CsLiMn<sub>2</sub>As<sub>2</sub> (Pmmn) by r²SCAN+rVV10 => net moment 0.00 μB/atom
Cs<sub>3</sub>BaI<sub>5</sub> (R-3c) by r2SCAN meta-GGA => net moment 0.00 μB/atom
CsAgAuSb (P3<sub>2</sub>12) by HSE06 hybrid DFT => net moment 0.00 μB/atom
ZrTaOs<sub>2</sub>Ir<sub>2</sub> (P4/mmm) by r2SCAN meta-GGA => net moment 0.00 μB/atom
Li2ZnGe (F-43m) by DFT (PBE) => net moment 0.00 μB/atom
molybdenum tetraphosphide (C2/c) by r2SCAN meta-GGA => net moment 0.00 μB/atom
LiV<sub>2</sub>Br<sub>6</sub> (Fdd2) by r²SCAN+U => net moment 0.56 μB/atom
AuSbF8 (P-1) by r²SCAN+D4 => net moment 0.00 μB/atom
PaOs<sub>2</sub>Si<sub>2</sub> (I4/mmm) by r2SCAN meta-GGA (remark: the magnetic order is undecided) => net moment 0.04 μB/atom
Co<sub>2</sub>IrGa<sub>2</sub> (P4/mmm) by DFT-LDA (remark: the magnetic order is undecided) => net moment 0.32 μB/atom
Sc3ZnN (Pm-3m) by r2SCAN meta-GGA => net moment 0.00 μB/atom
Cs2HfF6 (Cmcm) by r2SCAN meta-GGA => net moment 0.00 μB/atom
Na<sub>3</sub>YI<sub>6</sub> (R-3) by DFT (PBE) => net moment 0.00 μB/atom
Sr2TiRuO6 (I4/m) by r²SCAN+U => net moment 0.20 μB/atom
Ba2La2Cu2ZnSiO10 (Aea2) by r2SCAN meta-GGA => net moment 0.00 μB/atom
O3-LiVO<sub>2</sub> by r²SCAN+U+rVV10 (remark: the magnetic order is undecided) => net moment 0.00 μB/atom